First-principles data

crystal; space group; case; functional; remark; specific surface energy [J m-2]
YGe3; Cmcm, No. 63; (100) facet, 10.0 Å thick; vdW-DF3-opt1; doubtful: it includes the strain energy of another functional's geometry; 1.38
SrPd2In; R-3m, No. 166; (10-10) facet, 8.0 Å thick; GGA-PBEsol; -; 1.02